First-principles data

At the r²SCAN+rVV10//rev-vdW-DF2 level, dissociation of adsorbed H2 into 2 adsorbed H on Rh(211) precovered with 2.2 hexafluoroacetylacetonate per nm² (1.78 nm² cell, hfac: hexafluoroacetylacetonate) (remark: not checked against measurements; it may split as it lands; the layer rearranges into a lower form than its reference; the search may have missed a lower arrangement of the layer; the slab's lower magnetic state isn't used) shows a surface reaction energy ΔE, each adsorbate in its own cell of -0.60 eV.
At the HISS level, defect complex of N_O and F near the interface of amorphous SiO2 on amorphous InGaZnO4 (3.0 Å into the a-InGaZnO4 from interface 1) (remark: one site in one model; a metastable level in HSE06; the glass itself may hold the carrier; includes a wider rearrangement of the stack; an unsure charge correction; its depth differs with its charge; the same calculation in HSE06 missed its lab check) shows an ε(+2/+1) − E_VBM, a-InGaZnO4 of 3.17 eV.
According to PBEsol on r²SCAN+rVV10 geometries, an MFM capacitor at V = 0 (film: Pca21 ZrO2 (001), both electrodes: TiN (111) with Ti termination) (8 cation planes thick, rock-salt TiN strained to fit the film, abrupt single-domain model, polarization counted from cubic fluorite, with 1 O removed for each outermost cation at its top interface, polarized away from the top interface) (remark: not checked against measurements; a band edge is near the Fermi level in r2SCAN+rVV10, so carriers may spill into the film; electrons in the film probably pin an interface's barrier; a band edge is near the Fermi level in r2SCAN+rVV10, so carriers may spill into the film in the reference capacitor; electrons in the film probably pin an interface's barrier in the reference capacitor) has a Φn(top interface) − Φn(stoichiometric top interface) of 0.23 eV.
At the binary-encounter-Bethe (BEB) theory on G0W0 levels//ωB97X-D3(BJ) level, gaseous TaEtCl4 (name: tetrachloro(ethyl)tantalum) (remark: not checked against measurements) shows a total electron-impact ionization cross section Q_ion(12 eV) of 0.345 Å², a total electron-impact ionization cross section Q_ion(15 eV) of 3.22 Å², a total electron-impact ionization cross section Q_ion(20 eV) of 9.25 Å², a total electron-impact ionization cross section Q_ion(30 eV) of 17.2 Å², a total electron-impact ionization cross section Q_ion(50 eV) of 23.2 Å² and a total electron-impact ionization cross section Q_ion(70 eV) of 24.2 Å².
According to r2SCAN, a substitutional Pt impurity at the Ti site (Pt_Ti) in tetragonal TaTiN2 (I4_1/amd) (ordered alloy) has a net Bader charge of platinum of -0.02 e, a μ(Pt) of 0 μB, a relaxation volume of 8.6 Å3 and a shortest platinum-nitrogen distance of 1.96 Å.
According to r²SCAN-D4//ωB97X-D3(BJ), the homogeneous gas-phase protolytic reaction between Pt(CH3)I(CO)2 and HI producing PtI2(CO)2 and CH4 (remark: the same calculation in ωB97M-V missed its lab check on activation energies) has a Δ‡H at 298 K (singlet PES, referenced to separated reactants) of 75.1 kJ/mol.
According to PBE0-D3(BJ)//ωB97X-D3(BJ), the gas-phase silylation Cu(hfac)(cod) + SiH4 → Cu(SiH3)(cod) + Hhfac (Hhfac: hexafluoroacetylacetone (enol), cod: 1,5-cyclooctadiene, hfac: hexafluoroacetylacetonate) (remark: not checked against measurements) has a ΔrH(298 K) of 135.1 kJ/mol.
At the r2SCAN level, a Ga DB backed by three N atoms near the Al0.25Ga0.75N(0001)/Al2O3 interface (0.9 Å into the Al0.25Ga0.75N from interface 1, the Ga face, (0001), of Al0.25Ga0.75N against Al2O3, total charge 0, reaction: among the atoms of Ga-F + H2O, a step that breaks Ga-F, O-Al, Al-F and O-H and forms O-H, Al-O and Al-F) (remark: one path at one site in one model; a more direct path may be much lower; not checked against measurements) shows a reverse barrier of 1.04 eV.